{"formula": "monoclinic Fe2 Li1 Nb1 P2", "sg": "P2₁/m, No. 11", "xc": "DFT-r2SCAN", "G [GPa]": 74, "Young's modulus [GPa]": 183}